Q: What does DFT-r2SCAN give for YTcRu (Imma)?
A: The mean atomic volume is 18.0 Å³/atom.